We ran HSE06 on a-AlSiSrOx (Al:Si:Sr = 52:40:8) (remark: a learned potential made the glass) and found that its theoretical bandgap with tail states is 5.55 eV. When amorphous Al50Mg33La12Si5 oxide is calculated with HSE06 (remark: a learned potential made the glass), the theoretical bandgap with tail states is 4.91 eV. We ran HSE06 on a-SiScOx (Si:Sc = 79:21) (remark: a learned potential made the glass) and found that its theoretical bandgap with tail states is 5.67 eV. We ran r2SCAN on a-SiMgLaOx (Si:Mg:La = 62:26:12) (remark: a learned potential made the glass) and found that its theoretical bandgap with tail states is 4.44 eV. We ran HSE06 on a-Si-Ta-Al-O-N (cation ratio Si:Ta:Al = 78:16:6, N/(N+O) = 0.34) (remark: a learned potential made the glass) and found that its theoretical bandgap with tail states is 3.52 eV. When a-Si-La-Y-O-N (cation ratio Si:La:Y = 58:28:14, N/(N+O) = 0.36) is calculated with HSE06 (remark: a learned potential made the glass), the theoretical bandgap with tail states is 4.00 eV. We ran HSE06 on a-Al-Si-O-N (cation ratio Al:Si = 51:49, N/(N+O) = 0.11) (remark: a learned potential made the glass) and found that its theoretical bandgap with tail states is 4.44 eV. We ran HSE06 on a-SiScMgOx (Si:Sc:Mg = 57:29:14) (remark: a learned potential made the glass) and found that its theoretical bandgap with tail states is 5.61 eV. We ran r2SCAN on a-Si-Sr-O-N (cation ratio Si:Sr = 89:11, N/(N+O) = 0.12) (remark: a learned potential made the glass) and found that its theoretical bandgap with tail states is 3.63 eV. We ran HSE06 on amorphous Si44Y28Al20Ti8 oxynitride with 17% N (remark: a learned potential made the glass) and found that its theoretical bandgap with tail states is 3.80 eV.